Calculated properties

- hydroxylated monoclinic ($\bar{1}$11) HfO$_{2}$ with surface densities of 2.3 × 10¹⁴ cm⁻² terminal OH, 2.3 × 10¹⁴ cm⁻² bridging OH and 2.3 × 10¹⁴ cm⁻² H$_{2}$O, surface O atom (bonded to H and Hf, and to Zn of the adsorbate; level with the adsorbate-free surface's top heavy atom) beside the adsorbed product of the step O-H* + ZnEt2 → O-ZnEt* + C2H6, coverage 0.76 per nm²: PBEsol ΔSCF on r2SCAN+rVV10 geometries (remark: its lab check passed, but had no case like this; the product may have lower forms) core-level O 1s binding energy (from the vacuum level of the adsorbate-free surface, calibrated to one measured line) 536.03 eV, core-level O 1s binding-energy shift (relative to the substrate's own line) 1.15 eV
- α-cristobalite SiO$_{2}$(101) surface with 4.9 single silanol groups per nm², surface O atom (bonded to 2 Si, and to La of the adsorbate; 1.7 Å below the adsorbate-free surface's top heavy atom) beside the adsorbed product of the step O-La(C5H5)2* + O3 → O-La(C5H5)(C5H5O3)* (earlier: LaCp3 binds at O-H and loses Cp as CpH), coverage 0.61 per nm²: r2SCAN ΔSCF on r2SCAN+rVV10 geometries (remark: its lab check passed, but had no case like this; the product may have lower forms) core-level O 1s binding energy (from the vacuum level of the adsorbate-free surface, calibrated to one measured line) 538.43 eV, core-level O 1s binding-energy shift (relative to the substrate's own line) 0.45 eV, initial-state part of the O 1s shift (relative to the substrate's own line) 0.68 eV, final-state (screening) part of the O 1s shift (relative to the substrate's own line) -0.23 eV
- hydroxylated α-Al2O3(0001), with 15.3 bridging OH per nm², surface O atom (bonded to 2 Al, and to Al of the adsorbate; level with the adsorbate-free surface's top heavy atom; one of 3 alike) beside the adsorbed product of the step O-H* + (O)2AlEt* → (O)3Al* + C2H6 (earlier: AlEt3 monomer binds at O-H and loses Et as C2H6, then the grafted group loses Et as C2H6 to another O-H), coverage 0.73 per nm²: PBEsol ΔSCF on r2SCAN+rVV10 geometries (remark: its lab check passed, but had no case like this; the product may have lower forms) core-level O 1s binding energy (from the vacuum level of the adsorbate-free surface, calibrated to one measured line) 534.10 eV, core-level O 1s binding-energy shift (relative to the substrate's own line) -0.24 eV